Simulation summary

At the r2SCAN with semicore states level, an O atom (bonded to 3 Ga at 1.86 to 1.91 Å) in amorphous Ga-Zn-O with Ga:Zn = 2:1 (quenched, defect-free, sample ID 3) (remark: such values missed their lab check; a learned potential made the glass) shows a ¹⁷O NMR quadrupolar coupling parameter C_Q of 5.25 MHz.